Task: estimate the ωB97M-V//ωB97X-D3(BJ) result for gaseous NbF4(OiPr) (name: tetrafluoro(isopropoxo)niobium).
Answer: Nb 4d weight in the excess-electron MO of the relaxed anion 70 %, F 2p weight in the excess-electron MO of the relaxed anion 14 %, O 2p weight in the excess-electron MO of the relaxed anion 4 %, fraction of the excess-electron orbital not spanned by the occupied free-atom shells at the anion equilibrium geometry 10 % and RMS radius of the excess-electron orbital in the relaxed anion 1.4 Å